Calculated properties

We ran r²SCAN+rVV10 on single Ta adatom on suspended monolayer 1H (trigonal prismatic) MoS2 with one Mo site occupied by Nb (where it lands, in a periodic sheet of 81 atoms) and found that its energy of the highest occupied state referenced to the atom-side vacuum level is -4.77 eV and its lowest unoccupied level relative to vacuum on the atom side is -4.30 eV.